- amorphous Al₂O₃ film surface with an areal OH density of 7.2/nm², reaction [C6H13S]* + MoCl5 → Cl* + [C6H13S]MoCl4 at a full inhibitor layer of hexanethiol (bound by HexSH + OH* → C6H13S* + H2O; 4.5 per nm²), less one molecule per cell,, supercell area 1.11 nm², p_gas = 10 Pa: transition-state theory on optB88-vdW//r2SCAN+rVV10 (remark: not checked against measurements; a higher saddle may lie on the way; from a constrained structure, not a true saddle; in the adsorbed product the ligand only bridges to the surface; one patch of a glass that a learned potential made; the products lie above the transition state; the slab has a lower form; the top may be a constrained point on the way into the layer; with estimated vibrations) log10 of the reverse rate constant in s⁻¹ (400 °C) 6.8
- pristine RuAl(110), C atom (in C2H6Al; bonded to 3 H and Al) of reacted AlMe2Cl (split into C2H6Al (on Ru) and Cl (on Al and Ru)), adsorbate coverage of 1.00 per nm²: r2SCAN ΔSCF on r2SCAN+rVV10 geometries (remark: its lab check passed, but had no case like this; other products may be lower) core-level C 1s binding energy (from the Fermi level, calibrated to one measured line) 283.31 eV
- diamond cubic Si (Fd-3m), C on Si's site next to Zn on Si's site, charge 0, C3v symmetry, local vibrational mode: the highest of 2, 2-fold degenerate: RPBE at r2SCAN's lattice (remark: another spin is lower in r2SCAN) harmonic wavenumber (64-site cell, one k-point) 649 cm-1
- H atom elimination from IrHF upon gas-phase electron capture to leave the IrF⁻ anion: CCSD(T)//ωB97X-D3(BJ) (remark: not checked against measurements; a ground state's spin is unsure) thermochemical threshold energy at 0 K 1.03 eV
- gaseous GeOCl, name: chlorooxogermanium: ωB97X-D3(BJ) Hirshfeld charge on the Ge atom 0.48 e, Hirshfeld charge on the O atom -0.35 e, Hirshfeld charge on the Cl atom -0.12 e, Hirshfeld spin population on the Ge atom 0.39, Hirshfeld spin population on the O atom 0.45, Hirshfeld spin population on the Cl atom 0.17
- β-silicon nitride (P6₃/m), substitutional O on the N site next to a Si vacancy defect, ground-state configuration in each charge state: HSE06 (remark: not checked against measurements) change in formation energy at a hydrostatic volume change of -1.5% (charge -3, Fermi level at the valence band top) 86 meV, change in formation energy at a hydrostatic volume change of +1.5% (charge -3, Fermi level at the valence band top) -115 meV, change in formation energy at -2% biaxial strain in the (001) plane (charge -3, Fermi level at the valence band top) -43 meV, change in formation energy at +2% biaxial strain in the (001) plane (charge -3, Fermi level at the valence band top) -218 meV, change in formation energy at -1% strain under uniaxial stress along [100] in the most favourable orientation (charge -3, Fermi level at the valence band top) -60 meV, change in formation energy at +1% strain under uniaxial stress along [100] in the most favourable orientation (charge -3, Fermi level at the valence band top) -90 meV
- amorphous InGaZnO₄ cooled from the melt at 270 K/ps, O atom (bonded to 1 In and 3 Zn at 1.92 to 2.12 Å), undefected host, quenched structure no. 3: r2SCAN with semicore states (remark: such values missed their lab check; a learned potential made the glass) quadrupole coupling C_Q of ¹⁷O 2.43 MHz
- the aqueous conversion of [Ge(HO2)(OH)5]²⁻ (octahedral, singlet, ligand bound by 1 O, protonated at O) to [GeO(HO2)(OH)3]²⁻ (trigonal bipyramidal, singlet, ligand bound by 1 O, protonated at O), balanced by liquid water; ligand, in any protonation state: peroxide: PBE0-D3(BJ)/SMD//B3LYP-D4 with no outer waters (remark: not checked against measurements) standard Gibbs energy change at 25 °C 10.2 kJ/mol